First-principles data

Compound & Space group & System & experimental value & Functional & Calculated E$_{gap}$ [eV] \\
\hline
TiTaAl$_{6}$ & Cmmm & biaxial ε$_{∥}$ = +1.5%, (010) plane & - & DFT-PBE & 0.0 \\
RhCo$_{4}$Ni$_{2}$ & R3m & biaxial ε$_{∥}$ = +3%, (0001) plane & - & DFT-PBE & 0.0 \\
CuAuBrI & Pmm2 & on the lattice of CuAuClI & - & DFT-PBEsol & 0.0 \\
IrAgCuIn & Pmmm & - & - & vdW-DF-C09 & 0.0 \\
HfZr$_{2}$Ni$_{3}$ & Amm2 & uniaxially strained by +3.6% along [100], zero transverse strain & - & DFT-PBE & 0.0 \\
VMo$_{2}$CrN$_{4}$ & P-6m2 & shear strain of +3.6% between the [11-20] and [0001] directions & - & DFT-PBEsol & 0.0 \\
ordered Ga$_{0.5}$Al$_{0.5}$N & P3m1 & - & - & PBE0@PBE & 4.6 \\
BiSbSeTe2 & - & sheet, +1.5% uniaxial strain in its plane, at right angles to a shortest lattice vector & - & DFT-r2SCAN & 0.8 \\
ordered Hf$_{0.5}$Zr$_{0.5}$O$_{2}$ & Cmmm & biaxial ε$_{∥}$ = +3%, (001) plane & - & PBE0@PBE & 6.2 \\
baddeleyite-type hafnium oxide & - & at 5 GPa & HfO2 (monoclinic, P21/c) at ambient pressure: band gap = 5.8 eV & HSE06@PBE & 6.0 \\
PbSi$_{3}$Ge$_{4}$ & Pm & - & - & DFT-r2SCAN & 0.0 \\
CdZn3S3Se & R3m & +3% biaxial strain in the (0001) plane & - & PBEsol+D3(BJ) & 1.1 \\